According to TM, Heusler TiPd2Al (Fm-3m) has a density of states within about 0.2 eV of the Fermi level of 0.828 states/eV per atom and a mean Fermi velocity of 3.050 10⁵ m/s.
According to TASK, Mg3Zn3Se2Te4 (P3m1, no. 156) has a hole mass (harmonic mean over directions) of 0.401 m_e.
At the DFT-HSE06 level, NbTi2SSe5 (P3m1, no. 156) shows a density of states within about 0.2 eV of the Fermi level of 0.282 states/eV per atom.
At the PET-OMat-S (machine-learned potential) level, barium strontium titanium oxide (Ba5SrTi4O14) (Amm2, no. 38) (at 4.5 GPa) shows a volume of 14 Å³/atom.
At the r2SCAN+rVV10 level, tin hafnium molybdenum sulfide (SnHfMoS6) (P3m1, no. 156) (at 6 GPa) shows a volume of 19 Å³/atom.
At the PET-OMat-S (machine-learned potential) level, cesium mercury aluminum telluride (CsHg2AlTe4) (I222, no. 23) shows a shear modulus (Hill average) of 5.06 GPa, a Young's modulus (Hill average) of 12.81 GPa, a Poisson's ratio (Hill average) of 0.265, a longitudinal speed of sound in a polycrystal of 1.734 km/s, a transverse speed of sound in a polycrystal of 0.980 km/s and an elastic Debye temperature of 93.23 K.
At the MS0 level, Pt5Zn3 (Cmmm) shows a density of states within about 0.2 eV of the Fermi level of 0.494 states/eV per atom.
At the DFT-HSE06 level, lithium calcium lead chloride (Li2CaPbCl6) (R3, no. 146) (-3% uniaxial strain along [0001]) shows a mean electron mass of 1.03 m_e.
At the DFT-r2SCAN level, Co4AsP3O4 (Cm) shows a mean distance from the O site to its 4 nearest neighbours of 2.029 Å.
At the HSE12 level, BaMn2Sn2 (I4/mmm) shows a computed band gap of 0.0 eV.
According to DFT-r2SCAN, intermetallic HfWMn4 (F-43m, no. 216) (+4.5% uniaxial strain along [111]) has an energy relative to the unstrained cell of 20.08 meV/atom and a uniaxial stress, positive in tension of 10.16 GPa.
At the DFT-PBEsol level, tantalum niobium oxide (TaNbO5) (Cm, no. 8) (+1.5% shear strain between [001] and [010]) shows an energy relative to the unstrained cell of 0.249 meV/atom and a shear stress of 0.295 GPa.
At the DFT-HSE06 level, intermetallic YMn3Zn9 (C2/m, no. 12) (remark: not the ground state; doubtful: it includes the strain energy of another functional's geometry) shows an energy of formation of 0.0 eV/atom.
At the DSH level, Tl2SeCl4Br2 (I4/mmm) (+1.5% biaxial strain in the (001) plane) shows a computed smallest direct gap of 3.950 eV.
According to DFT-HSE06, wurtzite InSb (P63mc, no. 186) (+2.25% shear strain between [11-20] and [0001]) has a computed smallest direct gap of 0.317 eV. Measurements on unstrained InSb (zincblende, F-43m) find a band gap of 0.17 eV (300 K).
At the HSE12s level, kesterite Cu2ZnSiS4 shows an elastic constant C33 of 109.0 GPa, an elastic constant C44 of 48.76 GPa, a Poisson's ratio (Hill average) of 0.299, a longitudinal speed of sound in a polycrystal of 5.623 km/s, a transverse speed of sound in a polycrystal of 3.010 km/s and an elastic Debye temperature of 378.9 K.
At the PBEsol+DMFT level, zirconium nickel arsenide (ZrNiAs) (Cmcm, no. 63) (+1.6% biaxial strain in the (001) plane, other dimensions held) shows a largest lasting moment of a d shell in the paramagnet of 0.067 μB, a largest instantaneous moment of a d shell of 1.045 μB and a mass enhancement of the quasiparticles of 1.123.
According to DFT-HSE06, HgCd2S2Se (R3m) has a computed smallest direct gap of 0.952 eV.
At the DFT (LDA) level, MgRh6Pt (C2/m) (remark: doubtful: it includes the strain energy of another functional's geometry) shows an energy of formation of -0.1 eV/atom.
At the r2SCAN+D3(BJ) level, 1T-HfS2 (P-3m1, no. 164) shows a shear modulus (Hill average) of 27.61 GPa, a Young's modulus (Hill average) of 67.17 GPa, an elastic constant C11 of 155.4 GPa, an elastic constant C12 of 29.30 GPa and an elastic constant C13 of 8.12 GPa.
At the DFT-r2SCAN level, Zn2GaPN4 (I-4, no. 82) shows a volume of 11 Å³/atom.
According to GW (G0W0 from PBEsol), Zn4SiGe3O12 (Cm) (+2% biaxial strain in the (010) plane) has a computed band gap of 5.2 eV.
At the DFT-PBEsol level, yttrium copper oxide (Y4CuO7) (C2/m, no. 12) shows an energy of formation of -3.1 eV/atom.
According to DFT-HSE06, LaIrCoO6 (P312) (at 4 GPa) has a largest spin moment on one atom of 1.528 μB.